| Formula | System | Method | Remark | Result |
|---|---|---|---|---|
| O vacancy in the vicinity of the a-SiO2/a-Hf0.5Zr0.5O2 interface | 1.3 Å into the amorphous Hf0.5Zr0.5O2 from interface 2, total charge +1, reaction: H in the O vacancy → the vacancy + H on a nearby anion | r2SCAN + harmonic transition-state theory | one path at one site in one model; only H's modes are counted, with one too many at the saddle; no tunnelling; not checked against measurements | ratio of forward rate constants for H and D, k_f(H)/k_f(D), at 125 °C 0.6; ratio of forward rate constants for H and D, k_f(H)/k_f(D), at 400 °C 0.7; reverse-rate isotope ratio, H over D, at T = 125 °C 1.3; reverse-rate isotope ratio, H over D, at T = 400 °C 1.1 |
| regular N atom near the interface of nitrided SiO2 on the polar faces of 4H-SiC | 1.0 Å into the 4H-SiC from interface 2, the C face, (000-1), of 4H-SiC against nitrided SiO2, total charge +1, reaction: H in a bond of the channel → H on the interface's N | r2SCAN + harmonic transition-state theory | one path at one site in one model; the reactants have a lower arrangement; only H's modes are counted; no tunnelling; not checked against measurements | ratio of forward rate constants for H and D, k_f(H)/k_f(D), at 125 °C 2.9; ratio of forward rate constants for H and D, k_f(H)/k_f(D), at 400 °C 2.1 |
| a Si dangling bond (backed by two Si and one O) near the interface of HfO2 on Si(001) | 0.4 Å into the Si from interface 1, the upper (001) face of Si against HfO2, total charge 0, reaction: Si-H + H2O → Si-OH + H2 | r2SCAN + harmonic transition-state theory | one path at one site in one model; more than one step, with one saddle converged; the reactants have a lower arrangement; the start differs between HSE06 and r2SCAN; only H's modes are counted, with one too many at the saddle; no tunnelling; not checked against measurements | ratio of forward rate constants for H and D, k_f(H)/k_f(D), at 125 °C 3.6; ratio of forward rate constants for H and D, k_f(H)/k_f(D), at 400 °C 2.0 |
| normal Si-N bond in the near-interface region of the Si3N4/Si(001) stack | 1.8 Å into the amorphous Si3N4 from interface 1, total charge 0, reaction: among the atoms of Si-N + H2O, a step that breaks Si-N and O-H and forms Si-O and N-H | r2SCAN + harmonic transition-state theory | one path at one site in one model; a more direct path may be much lower; only H's modes are counted, with one too many at the saddle; no tunnelling; not checked against measurements | ratio of forward rate constants for H and D, k_f(H)/k_f(D), at 125 °C 1.4; ratio of forward rate constants for H and D, k_f(H)/k_f(D), at 400 °C 1.2; reverse-rate isotope ratio, H over D, at T = 125 °C 1.3; reverse-rate isotope ratio, H over D, at T = 400 °C 1.2 |
| a Ga dangling bond (backed by three N) near the interface of Al2SiO5 on GaN(0001) | 0.9 Å into the GaN from interface 1, the Ga face, (0001), of GaN against Al2SiO5, total charge 0, reaction: Ga-H → bare Ga + H on a nearby anion | r2SCAN + harmonic transition-state theory | one path at one site in one model; only H's modes are counted; no tunnelling; not checked against measurements | ratio of forward rate constants for H and D, k_f(H)/k_f(D), at 125 °C 1.9; ratio of forward rate constants for H and D, k_f(H)/k_f(D), at 400 °C 1.7 |
| regular Si-O bond near the interface of nitrided SiO2 on Si(001) | 0.9 Å into the amorphous SiO2 from interface 1, total charge 0, reaction: among the atoms of Si-O + H2O, a step that breaks O-H and forms Si-O and O-H | r2SCAN + harmonic transition-state theory | one path at one site in one model; a more direct path may be much lower; a higher saddle may be missing; the reactants have a lower arrangement; only H's modes are counted, with one too many at the saddle; no tunnelling; not checked against measurements | ratio of forward rate constants for H and D, k_f(H)/k_f(D), at 125 °C 1.1; ratio of forward rate constants for H and D, k_f(H)/k_f(D), at 400 °C 1.1 |
| an O vacancy near the interface of SiO2 on the polar faces of GaN | 5.5 Å into the amorphous SiO2 from interface 2, the N face, (000-1), of GaN against SiO2, total charge 0, reaction: Si-Si + H2 → Si-H + H-Si | r2SCAN + harmonic transition-state theory | one path at one site in one model; may include a change elsewhere in the stack; only H's modes are counted; no tunnelling; not checked against measurements | ratio of forward rate constants for H and D, k_f(H)/k_f(D), at 125 °C 1.7; ratio of forward rate constants for H and D, k_f(H)/k_f(D), at 400 °C 1.8; reverse-rate isotope ratio, H over D, at T = 125 °C 2.7; reverse-rate isotope ratio, H over D, at T = 400 °C 1.9 |
| near-interface Ge dangling bond with three Ge back-bonds at HfO2/Ge(001) | 0.7 Å into the Ge from interface 2, the lower (001) face of Ge against HfO2, total charge 0, reaction: Ge-H → bare Ge + H on a nearby anion | r2SCAN + harmonic transition-state theory | one path at one site in one model; only H's modes are counted; no tunnelling; not checked against measurements | ratio of forward rate constants for H and D, k_f(H)/k_f(D), at 125 °C 2.3; ratio of forward rate constants for H and D, k_f(H)/k_f(D), at 400 °C 1.8; reverse-rate isotope ratio, H over D, at T = 125 °C 5.5; reverse-rate isotope ratio, H over D, at T = 400 °C 2.8 |